Computed values

Task: estimate the r²SCAN result for the (11-2) face of Al2GeO5 (space group P-1).
Answer: E_surf 1.57 J/m2

Task: estimate the r²SCAN result for Hf4Ti2Os4Pd3 (space group I4/mmm).
Answer: net magnetic moment μ 0.00 μB per atom

Q: What does r2SCAN+U give for Ca3VO4 (space group I4/mmm)?
A: The G is 87 GPa and the Young's modulus E is 214 GPa.

Task: estimate the r2SCAN+rVV10 result for Ag2F3Nb3O7 (space group Cc).
Answer: formation energy -2.50 eV per atom